DFT results

| compound | symmetry | theory | remark | ΔE<sub>mix</sub> vs. Cm Ge<sub>2</sub>Si<sub>5</sub>C<sub>5</sub> and Cm Sn<sub>2</sub>Si<sub>5</sub>C<sub>5</sub> [meV atom⁻¹] |
|---|---|---|---|---|
| SnGeSi<sub>5</sub>C<sub>5</sub> | Cm, no. 8 | PBEsol | doubtful: the cell and its end members may not have kept one structure | -24.86 |